Computed values

compound, system, theory, remark, gas-phase electronic part of the Gibbs energy barrier at 25 °C [kJ/mol], continuum solvation part of the Gibbs energy barrier at 25 °C [kJ/mol], zero-point part of the Gibbs energy barrier at 25 °C [kJ/mol], thermal enthalpy part of the Gibbs energy barrier at 25 °C [kJ/mol], entropic (-TΔS) part of the Gibbs energy barrier at 25 °C [kJ/mol]
HF2⁻ attack on Si(SiH3)(SnH3)(OH)–H (molecular model of SiGeSn) in water with rupture of the Si–H bond, "3 further explicit waters, etchant at 1 mol/L, direct path with no adduct", ωB97M-V/SMD//B3LYP-D4, this method missed its lab check; a lower path may exist, -15.5, 86.7, -3.5, 1.3, 51.5
Zr-N bond-breaking reaction in wet etching of an oxidized zirconium nitride surface (modeled as the cluster Zr(OH)3-NH2) by aqueous H3PO4, "3 further explicit waters, etchant at 1 mol/L, a path on which the metal first binds the new group", ωB97M-V/SMD//B3LYP-D4, "this method missed its lab check; the metal has fewer neighbors than in many solids, so may react far more easily than its film; the metal may hold too few waters; ωB97M-V's barriers on metals are below measured ones", 40.8, 6.3, -2.9, -2.1, 5.0
Si–H bond breaking by F⁻ attack on Si(GeH3)2F-H in water (cluster model for SiGe), "3 further explicit waters, etchant at 1 mol/L, associative path", ωB97M-V/SMD//B3LYP-D4, this method missed its lab check, -22.7, 65.5, -1.7, -2.1, 58.5
Ge-H bond oxidation by H2O2 in water (SiGe cluster model Ge(SiH3)2(OH)-H), "3 further explicit waters, etchant at 1 mol/L, one-step oxidation", ωB97M-V/SMD//B3LYP-D4, "this method missed its lab check; B3LYP-D4 and ωB97M-V disagree, so the saddle may be misplaced; probably too high, as this functional overestimates saddles with a long O-O bond; ωB97M-V's barriers for Ge and SiGe are far above those from measured etch rates", 49.5, 58.1, -4.7, 1.0, 50.1
the aqueous cleavage of the Si-O bond of Si(OH)3-OZr(OH)3 (a cluster model of a silicate of Zr) by F⁻, "3 further explicit waters, etchant at 1 mol/L, associative path", ωB97M-V/SMD//B3LYP-D4, "this method missed its lab check; the metal has fewer neighbors than in many solids, so may react far more easily than its film; the metal may hold too few waters; forms with a further bridge, which can be much lower, were left out", 30.7, 25.8, 6.1, -4.1, 9.6
"reaction Ge(GeH3)F2-GeH3 + OH⁻ (Ge-Ge cleavage, aqueous, Ge cluster model)", "3 further explicit waters, etchant at 1 mol/L, associative path", ωB97M-V/SMD//B3LYP-D4, this method missed its lab check; ωB97M-V's barriers for Ge and SiGe are far above those from measured etch rates, 125.0, 7.4, -20.6, 0.6, -6.4
HF2⁻ attack on GeH(SiH3)(OH)–H (molecular model of SiGe) in water with rupture of the Ge–H bond, "3 further explicit waters, etchant at 1 mol/L, associative path", ωB97M-V/SMD//B3LYP-D4, this method missed its lab check; ωB97M-V's barriers for Ge and SiGe are far above those from measured etch rates, 3.0, 54.1, 5.4, -0.2, 53.0
aqueous cleavage of the Si-B bond of SiH2(OH)-BH3⁻ (a cluster model of boron-doped silicon) by OH⁻, "3 further explicit waters, etchant at 1 mol/L, direct path with no adduct", ωB97M-V/SMD//B3LYP-D4, this method missed its lab check; continuum solvation is poor at so high a charge, 386.0, -290.7, 7.0, -6.2, 63.0